First-principles data

* bare WC(0001), ending in W versus methylated amorphous SiO2 (a model of SiOCH), with 2.8 Si-CH3 and 1.4 OH per nm², initial uptake of tricarbonyl(2,3-dimethylbutadiene)ruthenium with no inhibitor, precursor at 10 Pa: transition-state theory on rev-vdW-DF2//r2SCAN+rVV10 (no better than guessing on published processes) (remark: this method missed its lab check on sticking probabilities; first steps on ideal surfaces, not a film's selectivity; one patch of a glass that a learned potential made; the slab may have a lower form; this approach missed its lab check on selectivity; uptake on SiOCH may be too low; uptake on WC(0001) may be too high) log10 of the uptake rate on WC(0001) over that on SiOCH at 150 °C 14.3